First-principles data

formula & space group & method & energy of formation [eV per atom] \\
\hline
HfPdIn & Cmcm & MACE-MPA-0 (machine-learned potential) & -0.50 \\
NiAuIn & F-43m & TM & 0.01 \\
Zr$_{4}$HfRu & P4/mmm & TM & -0.18 \\
Ti$_{3}$NbAl$_{2}$Ru$_{6}$ & C2/m & DFT-r2SCAN & -0.81 \\